Calculations on the reaction Al-N + HF → Al-F + H-N of one molecule with one Al-N bond in AlN in non-crystalline form (at one 1.86 Å bond picked for a low product, with the attacked Al bonded to 4 N, and the leaving N to 4 Al at angles of 94°, 101° and 139° to the bond) with PBE0-D3(BJ) on r2SCAN+rVV10 geometries (remark: a learned potential made the glass) yield a computed zone-centre energy gap of the cell prior to the molecule's arrival of 4.45 eV.

Calculations on the reaction Hf(NMe2)4 → HfC8H24N4(H)* (in which the surface's O-H bond parts, with what it took from the surface in brackets; Hf(NMe2)4 = tetrakis(dimethylamido)hafnium) at a full inhibitor layer of chlorotrimethylsilane (bound by SiMe3Cl + H* → SiC3H9* + HCl; 2.5 per nm²), less one molecule per cell, on amorphous HfO2 with 6.7 OH per nm² (1.19 nm² cell, gas at 10 Pa) with transition-state theory on ωB97M-V//r2SCAN+rVV10 (remark: not checked against measurements; a product has no bond to the surface, and might desorb; one patch of a glass that a learned potential made; the product can fall back, so it assumes a further step that takes 1 s; with estimated vibrations) yield a log10(r_net / s⁻¹) per site at 150 °C, competing reactions neglected of -9.0, a log10(r_net / s⁻¹) per site at 250 °C, competing reactions neglected of -11.3 and a log10(r_net / s⁻¹) per site at 350 °C, competing reactions neglected of -12.8.

Calculations on an O atom (bonded to 1 In and 3 Zn at 1.97 to 2.18 Å) in a-InGaZnO4 (low density, 5.24 g/cc) (defect-free, quenched sample 8) with r2SCAN (remark: such values missed their lab check; a learned potential made the glass) yield a ¹⁷O quadrupolar coupling constant C_Q of 1.35 MHz and a η (EFG) of 0.22.

Calculations on a top Al atom (originally bonded to 3 F and 3 O) carrying 2 NMe2 (the surface has 2 F fewer) on fluorinated alpha-Al2O3(0001), 10.2 F/nm² (in a rebuilt form of the surface, 1.37 nm² cell) with r2SCAN+rVV10 (remark: the starting site has a lower form; the surface has many rebuilt forms, and lower ones may exist) yield an atoms-in-molecules (AIM) Bader charge of Al of 2.56 e, a total Bader charge of the ligands of -1.57 e, an outward shift of the Al atom of 0.05 Å, a minimum Al-surface bond length of 1.78 Å and a remaining surface coordination of the Al atom, ligands excluded of 4.

Calculations on Ge–Ge oxidation in GeH(GeH3)2–GeH3 (Ge cluster model) by HO2⁻(aq) (3 further explicit waters, etchant at 1 mol/L, one-step oxidation) with ωB97M-V/SMD//B3LYP-D4 (remark: this method missed its lab check; the change with temperature is unreliable; ωB97M-V's barriers for Ge and SiGe are far above those from measured etch rates) yield a Δ‡G at 80 °C (greatest increase from the reactants or any preceding local minimum) of 128.2 kJ mol⁻¹ and a log10 of the Eyring rate constant per bond (s⁻¹) at 80 °C and 1 M etchant of -6.1.

Calculations on an extra In atom in silicon-rich hydrogenated amorphous silicon nitride (SiN:H) with 13% H (charge +3, Fermi level at mid-gap, mean over cells' lowest sites) with HSE06 on r2SCAN geometries (remark: not checked against measurements; the glass is a bond-switching model) yield a solution energy relative to a free In atom of 2.27 eV.

With HSE06-D3(BJ)//r2SCAN+rVV10, we obtain for the etch step (*O)2ZrF2 + H2O(g) → (*O)ZrF2(OH)···*OH (H2O adding across the Zr-O back bond; once the site has reacted with 1 HF; Zr in place of the reacting Si atom; the site also has a dative bond to *OH) on α-cristobalite SiO2(101) slab terminated by 4.9 single Si–OH groups per nm² of surface (1.63 nm² cell) (remark: not checked against measurements) an adsorption energy E_ads before reaction (negative = exothermic) of -0.87 eV, a reaction energy from separated reactants to product of -0.14 eV and an energy of reaction from isolated reactants to product at the most favorable site sampled of -0.15 eV.

Calculations on the reaction SiMe2(tBu)(NMe2) → SiMe2(tBu)* + NMe2* (SiMe2(tBu)(NMe2) = (tert-butyl)(dimethylamino)dimethylsilane) on bare ruthenium(0001) (1.01 nm² cell) with r2SCAN+rVV10 (remark: crowded by its periodic images) yield a d_TS(Si–N) of the bond cleaved in the reaction of 2.07 Å and a lower bound on the magnitude of the imaginary vibrational frequency at the transition state of 60 1/cm.

With LAK on r2SCAN geometries, we obtain for an O atom (bonded to 1 In, 1 Ga and 2 Zn; to 1 Ga and 2 Zn without the defect; 3.64 Å from the defect) at interstitial H (charge +1; as a hydroxyl; nearest metals Zn at 2.4 Å, In at 2.6 Å, In at 2.6 Å, Ga at 2.9 Å and Ga at 3.0 Å) in non-crystalline In–Ga–Zn oxide with [In]:[Ga]:[Zn] = 1:2:1 (remark: such values missed their lab check; a learned potential made the glass) a ¹⁷O quadrupolar coupling constant C_Q of 3.39 MHz.

With RPA@PBEsol//r2SCAN+rVV10, we obtain for AlCl3/Si(111):F, with each top-layer Si bonded to a single F (coverage 0.87 per nm², intact) (remark: not checked against measurements; an idealized termination; counts from the monomer, though the vapour can be largely dimers) an adsorption energy (negative if bound) of -0.42 eV.

Calculations on the reaction Mo(N(CH3)2)4* + H* → Mo(N(CH3)2)3* + HN(CH3)2* on Mo(321) with rev-vdW-DF2 (remark: this method missed its lab check; the barrier may be far too high, as the path may not begin at the reactant's lowest pose; only an estimate, as no saddle converged; further bonds break past the saddle) yield an E_a relative to separately adsorbed reactants of 0.85 eV.

Calculations on gas-phase ReO2(OH) fragmentation yielding ReO2 and OH with PBE0-D3(BJ)//ωB97X-D3(BJ) (remark: not checked against measurements) yield a bond dissociation energy (BDE) at 0 K of 5.05 eV.

With r2SCAN+rVV10, we obtain for the etch step *WOF + *F → WOF2(g) (the W is an adatom, and takes F from the terrace) on W(110) + 3.5 F nm⁻² (terrace) (1.13 nm² cell) (remark: not checked against measurements; a structure isn't fully relaxed; its electronic state is in doubt; the open-shell product is less sure) an overall barrier height with desorption, max(E_j − E_i) for state j after state i of 5.66 eV.

Calculations on a Ga atom (bonded to 4 O; 2.38 Å from the defect) at interstitial H (charge -1; as a hydroxyl; nearest metals Ga at 2.4 Å, Ga at 2.4 Å, In at 2.6 Å, In at 2.6 Å and Ga at 3.0 Å) in non-crystalline In–Ga–Zn oxide with [In]:[Ga]:[Zn] = 1:3:2 with r2SCAN (remark: such values missed their lab check; a learned potential made the glass; it may ionize in a larger cell; metals trap two of the electrons, and in HSE06 such forms are almost never as stable as charge +1) yield a gallium-71 quadrupolar coupling C_Q of -15.5 MHz and a η (EFG) of 0.76.

With binary-encounter-Bethe (BEB) theory on Hartree-Fock orbitals with an ωB97M-V threshold, we obtain for gaseous WCl(OH) (name: chloro(hydroxo)tungsten) (remark: not checked against measurements; Hartree-Fock's electronic state may differ from DFT's; a ground state's spin is unsure) a maximum total electron ionization cross section σ_max of 9.88 Å² and an electron kinetic energy at the ionisation cross-section peak (E_peak) of 72 eV.

Calculations on a pair of neutral H and Pt atoms in vacuum (lowest electronic state found, classical scattering by the repulsive part of the potential, by centre-of-mass energy) with scalar-relativistic CCSD(T) (remark: not checked against measurements) yield a MTCS at 100 eV of 1.16 Å², a MTCS at 300 eV of 0.592 Å², a MTCS at 1000 eV of 0.232 Å² and a MTCS at 3000 eV of 0.0859 Å².

Calculations on the third intermediate in the aqueous cleavage of the Sc-O bond of Sc(OH)2(H2O)-OSc(OH)2(H2O) (a cluster model of Sc2O3) by HF2⁻ (3 further explicit waters, etchant at 1 mol/L, a path on which the metal first binds the new group; at this point: with the bond whole and a new group other than water on the metal) with ωB97M-V/SMD//B3LYP-D4 yield a WBI of the Sc–O bond to the leaving group of 0.22, a partial charge on the central Sc from IAO population analysis of 1.41 e and a leaving-oxygen IAO charge of -0.71 e.

With LDA, we obtain for polar o-HfO2 (Pca21) with 12.5% Al on the cation sublattice, 3.12% compensating vacancies on the O sublattice and sequential dopant filling of neighboring cation planes normal to the a axis (stress-free, Hf28Al4O62 cell, uniform polarization reversal with oxygen crossing the cation planes, through Pbcm) (remark: the same calculation in r2SCAN+rVV10 missed its lab check; real films switch at far lower fields) an intrinsic coercive field from the maximum slope of the switching path, forward of 17.7 MV/cm and an E_c (intrinsic, max. path slope, backward) of 12.9 MV/cm.

Calculations on hydrogen trapped by the silicon vacancy in titanium disilicide (TiSi2) (space group No. 63) (the lowest of the inequivalent Si sites, H next to 3 Ti and 3 Si, including the vacancy's formation, H taken from H2 gas, removed Si referred to the pure element) with PBEsol on rescaled r2SCAN geometries (remark: not checked against measurements) yield a heat of solution without zero-point correction of 0.99 eV and an E_sol incl. r2SCAN ZPE of 1.00 eV.

With r2SCAN+rVV10, we obtain for Ag at the coincidence interface of Cu(111) with two sheets of graphene (substituting on the most open Cu site, one solute atom per 0.66 nm², matched at 12:13 surface cells, rotated by 16.1°, graphene strained by -1.5% and -1.5%) (remark: not checked against measurements; an idealized interface, with no sites tried inside the graphene) a segregation energy relative to a substitutional site in bulk Cu (negative = favorable segregation) of -0.55 eV.